Simulation summary

formula	system	functional	remark	log10 r (r in s⁻¹ per free site), from the gas phase at 1 Torr and 100 °C	log10 r (r in s⁻¹ per free site), from the gas phase at 1 Torr and 200 °C	log10 r (r in s⁻¹ per free site), from the gas phase at 1 Torr and 300 °C	log10 r (r in s⁻¹ per free site), from the gas phase at 1 Torr and 400 °C
α-cristobalite SiO2(101) with 4.9 single silanols per nm²	reaction O-SiMe3* + H → O-SiMe2(CH2)* + H2 (hydrogen abstraction by a radical; following O-H* + SiMe3(NMe2) → O-SiMe3* + HNMe2; the grafted Si is bonded to one O of the surface), 1.63 nm² cell	transition-state theory on rev-vdW-DF2//r2SCAN+rVV10	not checked against measurements	4.6	4.8	4.9	5.0